DFT results

Crystal	System	Method	Remark	Ru 3d5/2 BE (vs. EF, one-point calibration to experiment) [eV]	Ru 3d5/2 core-level shift with respect to the substrate line [eV]	Initial-state part of BE(Ru 3d5/2) − BE(substrate Ru 3d5/2) [eV]	Ru 3d5/2 final-state shift vs. the substrate line [eV]
(0001) face of ruthenium with 25% of its hcp hollows filled by oxygen in a 2×2 superstructure	surface Ru atom (bonded to O and 9 Ru, and to Cl of the adsorbate; 1.1 Å below the adsorbate-free surface's top heavy atom; one of 4 alike) beside reacted SiMeCl3 (split into CH3ClSi (on O and Ru) and 2 × Cl (on Ru)), coverage 0.99 × 10¹⁴ cm⁻²	r²SCAN ΔSCF on r²SCAN+rVV10 geometries	its lab check passed, but had no case like this; other products may be lower	280.10	0.11	0.19	-0.08